Simulation summary

Within DFT-PBEsol, cubic Rh-Co compound RhCo (Pm-3m, No. 221) (remark: doubtful: it includes the strain energy of another functional's geometry) is found to have a ΔE relative to P-3m1 of 135.3 meV/atom.

Within DFT (LDA), wurtzite copper(I) iodide is found to have a ΔE relative to P-3m1 of 43.76 meV/atom.

monoclinic Na2VF6 (sodium vanadium fluoride) (C2/m, No. 12) was studied in PET-OMat-S (machine-learned potential), where its ΔE relative to P-3m1 equals -24.86 meV/atom.

Within GFN1-xTB (tight binding), BiTe (F-43m) is found to have a ΔE relative to P-3m1 of 820.2 meV/atom.

Within DFT-PBEsol, rock-salt bismuth monoselenide (remark: doubtful: it includes the strain energy of another functional's geometry) is found to have a ΔE relative to P-3m1 of 133.8 meV/atom.

Within DFT-PBE, orthorhombic Zr-Ta compound ZrTa (Cmmm, No. 65) (remark: doubtful: it includes the strain energy of another functional's geometry) is found to have a ΔE relative to P-3m1 of -90.11 meV/atom.

Within MACE-MPA-0 (machine-learned potential), rhombohedral MnZnTe2 (manganese zinc telluride) (R3m, No. 160) (remark: not the ground state) is found to have a ΔE relative to P-3m1 of -144.6 meV/atom.

tetragonal Cd2SeTe (P-4m2, No. 115) was studied in PET-MAD-S 1.6 (machine-learned potential), where its ΔE relative to P-3m1 equals -138.6 meV/atom.

hexagonal SbTe (P63/mmc, No. 194) was studied in MS2 (remark: doubtful: it includes the strain energy of another functional's geometry), where its ΔE relative to P-3m1 equals 345.8 meV/atom.

Within DFT (LDA), beta-H2NiO2 (started as C2/m) (remark: doubtful: it includes the strain energy of another functional's geometry) is found to have a ΔE relative to P-3m1 of -0.02 meV/atom.

Within DFT-r2SCAN, orthorhombic Au-In compound Au3In (Cmmm, No. 65) (remark: doubtful: it includes the strain energy of another functional's geometry) is found to have a ΔE relative to P-3m1 of 59.16 meV/atom.

Within DFT-r2SCAN, hexagonal SnSi2 (tin silicide) (P6/mmm, No. 191) (remark: doubtful: it includes the strain energy of another functional's geometry) is found to have a ΔE relative to P-3m1 of 372.6 meV/atom.

Within revTPSS, SiSn (P63mc) (remark: doubtful: it includes the strain energy of another functional's geometry) is found to have a ΔE relative to P-3m1 of -69.22 meV/atom.

Within DFT-r2SCAN, hexagonal lanthanum oxide (P6/mmm, No. 191) (started as P-62m) (remark: doubtful: it includes the strain energy of another functional's geometry) is found to have a ΔE relative to P-3m1 of 262.8 meV/atom.

monoclinic HgZnSe2 (mercury zinc selenide) (C2/m, No. 12) was studied in r2SCAN+rVV10 (remark: doubtful: it includes the strain energy of another functional's geometry), where its ΔE relative to P-3m1 equals 55.29 meV/atom.

Within DFT-PBE, monoclinic Li2AgF3 (lithium silver fluoride) (C2/m, No. 12) is found to have a ΔE relative to P-3m1 of 59.64 meV/atom.

zinc-blende SiGe (F-43m, No. 216) was studied in revPBE, where its ΔE relative to P-3m1 equals -3.24 meV/atom.

Na2NiO2 (Cmc21) was studied in vdW-DF-cx, where its ΔE relative to P-3m1 equals -304.8 meV/atom.

Within SCAN, TaNbC2 (P3m1) (remark: doubtful: it includes the strain energy of another functional's geometry) is found to have a ΔE relative to P-3m1 of -1.14 meV/atom.

Within DFT-PBE, cubic Ti-Ta compound TiTa (Pm-3m, No. 221) (remark: doubtful: it includes the strain energy of another functional's geometry) is found to have a ΔE relative to P-3m1 of -35.34 meV/atom.

Within DFT (LDA), hexagonal Li-Mg compound LiMg2 (P63/mmc, No. 194) is found to have a ΔE relative to P-3m1 of -22.46 meV/atom.

Within RPBE, cubic nickel(II) sulfide (Fm-3m, No. 225) (remark: doubtful: it includes the strain energy of another functional's geometry) is found to have a ΔE relative to P-3m1 of 68.56 meV/atom.

Within DFT-PBEsol, cubic Mo-Ru compound MoRu (Pm-3m, No. 221) (remark: doubtful: it includes the strain energy of another functional's geometry) is found to have a ΔE relative to P-3m1 of 242.9 meV/atom.